{"formula": "low-density a-InGaZnO₄ (ρ = 4.75 g/cm³)", "case": "metal with a share of the trapped electrons at interstitial H (charge -1; with two electrons trapped on metals)", "xc": "HSE06 ΔSCF on r2SCAN geometries", "remark": "not checked against measurements; a learned potential made the glass; without the cell's charged background, about 0.2 eV higher per unit of positive charge; some sites may ionize in a larger cell; some sites aren't minima in HSE06; some sites include a lasting rearrangement of the glass; most sites are probably less stable than at charge +1", "core-level Zn 2p binding-energy shift (relative to its element's mean in the defect-free film, mean over 8 sites where that is Zn) [eV]": -0.23, "core-level Zn 2p binding-energy shift (relative to its element's mean in the defect-free film, lowest of 8 sites where that is Zn) [eV]": -0.57, "core-level Zn 2p binding-energy shift (relative to its element's mean in the defect-free film, highest of 8 sites where that is Zn) [eV]": 0.19}